Calculated properties

Formula; Symmetry; Method; Result
ScMnGe; P6̄2m; r2SCAN + spin-orbit coupling; "orbital moments (spins along [120], Mn) 0.016 μB; orbital moments (spins along c, Mn) 0.011 μB"
CaCo₂Zn; R3m; r2SCAN + spin-orbit coupling; "orbital moments (spins along c, Ca) 0.000 μB; orbital moments (spins along c, Zn) -0.003 μB; orbital moments (spins along a, Ca) -0.004 μB; orbital moments (spins along a, Zn) -0.001 μB"